Computed values

The reaction SiMe3(NEt2) → C7H18NSi* + H* (by C-H scission, with the H going to the surface's N; SiMe3(NEt2) = (diethylamino)trimethylsilane) on clean TiN(100) (surface cell area 1.16 nm²) was studied in r2SCAN+rVV10, where its Bader charge of the reacting Ti atom at the transition state equals 1.87 e, its Bader charge of the reacting N atom at the transition state equals -1.73 e, its Bader charge of the reacting C atom at the transition state equals -1.19 e and its Bader charge of the reacting H atom at the transition state equals 0.34 e.